First-principles data

According to r2SCAN, a Ga atom (with a share of the trapped electrons; neighbours O at 1.93, 1.94 and 2.05 Å; nearest metal Zn at 2.70 Å; 1.95 Å from the defect) at an O vacancy holding one H (charge -1; as H on metal; the missing O was bonded to 1 In, 2 Ga and 1 Zn; nearest metals Ga at 2.0 Å, Zn at 2.0 Å, Ga at 2.2 Å, In at 2.4 Å and Zn at 3.3 Å) in amorphous InGaZnO4 (remark: such values missed their lab check; a learned potential made the glass; it may ionize in a larger cell; metals trap two of the electrons, and in HSE06 such forms are almost never as stable as charge +1) has a ⁷¹Ga quadrupole coupling constant (C_Q) of 29.9 MHz and a quadrupolar asymmetry parameter ηQ of 0.35.

At the r2SCAN with semicore states level, a Ga atom (bonded to 4 O at 1.83 to 1.92 Å) in amorphous Ga-Zn oxide (Ga:Zn = 5:1) (defect-free, quenched sample 2) (remark: such values missed their lab check; a learned potential made the glass) shows a ⁷¹Ga quadrupole coupling constant (C_Q) of -12.4 MHz.